DFT results

Task: estimate the r2SCAN meta-GGA result for CuLaNO [P4/nmm, #129].
Answer: average Bader volume of La 19.0 Å^3, average Bader volume of Cu 11.0 Å^3, average Bader volume of O 13.1 Å^3 and average Bader volume of N 14.6 Å^3

Task: estimate the r2SCAN meta-GGA result for DyRh₃Si₂ [P6/mmm, #191].
Answer: average Bader volume of Dy 16.2 Å^3, average Bader volume of Rh 18.5 Å^3 and average Bader volume of Si 11.6 Å^3

Q: What does r2SCAN meta-GGA give for Rh₃Se₂ [C2/c, #15]?
A: The average Bader volume of Rh is 15.5 Å^3 and the average Bader volume of Se is 17.1 Å^3.

Task: estimate the r2SCAN meta-GGA result for AlGa₃Mg₄Sr₂ [P4̄m2, #115].
Answer: average Bader volume of Sr 21.6 Å^3, average Bader volume of Mg 9.1 Å^3, average Bader volume of Ga 43.2 Å^3 and average Bader volume of Al 35.8 Å^3

Task: estimate the r2SCAN meta-GGA result for Co₂CrGe [P4/mmm, #123].
Answer: average Bader volume of Co 11.6 Å^3, average Bader volume of Cr 9.9 Å^3 and average Bader volume of Ge 13.1 Å^3

Q: What does r2SCAN meta-GGA give for Y4CoAu3 [P4/mmm]?
A: The average Bader volume of Y is 15.7 Å^3, the average Bader volume of Co is 24.8 Å^3 and the average Bader volume of Au is 30.1 Å^3.

Task: estimate the r2SCAN meta-GGA result for O₇SeY₃ [C222₁, #20].
Answer: average Bader volume of Y 12.5 Å^3, average Bader volume of Se 8.5 Å^3 and average Bader volume of O 13.8 Å^3

Task: estimate the r2SCAN meta-GGA result for ReGa3 [P42/mnm].
Answer: average Bader volume of Re 19.8 Å^3 and average Bader volume of Ga 17.9 Å^3